Simulation summary

formula & space group & case & theory & remark & defect formation energy [eV] \\
\hline
Hf$_2$Zr$_5$C$_3$N$_4$ & Cm & neutral V$_{N}$ defect (site 4 of 4), 42-atom cell, from the pure elements & r2SCAN+SOC & doubtful: it includes the strain energy of another functional's geometry & 3.32 \\
MgIr$_3$ & I4/mmm & neutral H$_{i}$ defect, 32-atom cell, Ir-rich & r2SCAN+SOC & doubtful: it includes the strain energy of another functional's geometry & 0.45 \\
Mg$_3$Ga & P-6m2 & neutral V$_{Ga}$ defect, 48-atom cell, Mg-rich & HSE06 & doubtful: it includes the strain energy of another functional's geometry & 0.25 \\
ordered CaAuP$_{0.5}$Sb$_{0.5}$ & P3m1 & neutral V$_{Ca}$ defect (site 2 of 2), 24-atom cell, from the pure elements & HSE06 & doubtful: it includes the strain energy of another functional's geometry & 3.10 \\
Ba$_4$Ag$_3$Cu & Pmm2 & neutral Ag$_{Cu}$ defect, 32-atom cell, from the pure elements & PET-MAD-S 1.6 (machine-learned potential) & - & -0.66 \\
MgIn5Se8 & I-4m2 & neutral Se vacancy (next to 3 In and 1 Mg), 28-atom cell, from the pure elements & PET-MAD-S 1.6 (machine-learned potential) & - & 2.99 \\
Sc3Zr & C2/m & neutral N interstitial, 32-atom cell, Sc-rich & optB88-vdW & doubtful: it includes the strain energy of another functional's geometry & -3.95 \\
ordered In$_{0.25}$Ga$_{0.75}$P$_{0.5}$Sb$_{0.5}$ & P-4m2 & neutral In$_{Ga}$ defect (next to 4 Sb), 32-atom cell, from the pure elements & LDA & doubtful: it includes the strain energy of another functional's geometry & 0.23 \\
HfZrTiTe$_6$ & P3m1 & neutral Zr$_{i}$ defect, 36-atom cell, from the pure elements & PET-OMAD-S (machine-learned potential) & doubtful: it includes the strain energy of another functional's geometry & -1.19 \\
Au$_3$Cu$_5$Sn$_8$ & P-3m1 & neutral Cu$_{Au}$ defect (site 1 of 2), 48-atom cell, from the pure elements & PET-OMat-S (machine-learned potential) & - & 0.53 \\
ScGa$_3$Al$_2$N$_6$ & P-4m2 & neutral Ga$_{Al}$ defect, 48-atom cell, from the pure elements & LDA & doubtful: it includes the strain energy of another functional's geometry & 1.85 \\
ordered GaP$_{0.5}$As$_{0.25}$Sb$_{0.25}$ & Pm & neutral Ga$_{P}$ defect (site 1 of 2), 32-atom cell, from the pure elements & PBEsol & - & 1.59 \\
MgZr$_3$Rh$_4$ & R-3m & neutral Mg$_{Rh}$ defect (14-fold site), 32-atom cell, from the pure elements & HSE06 & doubtful: it includes the strain energy of another functional's geometry & 2.02 \\
ordered MoAs$_{0.75}$P$_{0.25}$ & Pm & neutral As$_{i}$ defect, 32-atom cell, from the pure elements & OFR2 & doubtful: it includes the strain energy of another functional's geometry & 3.82 \\
Ti8C4N3O & R-3m & neutral Ti vacancy (next to 3 C, 2 N and 1 O), 32-atom cell, from the pure elements & PBEsol & - & 5.46 \\
NbIrCu$_4$ & F-43m & neutral Cu$_{Ir}$ defect, 24-atom cell, from the pure elements & r2SCAN+SOC & - & 1.58 \\
Ba2CuAuO4 & P4/mmm & neutral Cu interstitial, 32-atom cell, from the pure elements & SevenNet-l3i5 (machine-learned potential) & - & -0.09 \\
AuCu4Si & C2/m & neutral Cu-on-Au antisite, 24-atom cell, from the pure elements & HSE06 & doubtful: it includes the strain energy of another functional's geometry & 0.24 \\
AgCu$_2$SnSe$_4$ & I-42m & neutral V$_{Se}$ defect, 32-atom cell, from the pure elements & PBEsol & - & 1.58 \\
TaNbWMo & Cmm2 & neutral Ta-on-W antisite, 36-atom cell, from the pure elements & r2SCAN+SOC & - & 0.01 \\
Zr$_3$S$_2$Se$_4$ & - & neutral V$_{Se}$ defect (site 2 of 2) in a sheet, 27-atom cell, from the pure elements & r2SCAN & doubtful & 3.18 \\
Ga2Al3Sb5 & I-4m2 & neutral Sb interstitial, 30-atom cell, from the pure elements & HSE06 & doubtful: it includes the strain energy of another functional's geometry & 3.81 \\
Ba3Au & Cmcm & neutral Au vacancy, 24-atom cell, Au-rich & r2SCAN & - & 1.74 \\
AgGa$_3$Al & P6$_3$mc & neutral V$_{Ag}$ defect, 40-atom cell, from the pure elements & r2SCAN & - & 0.31 \\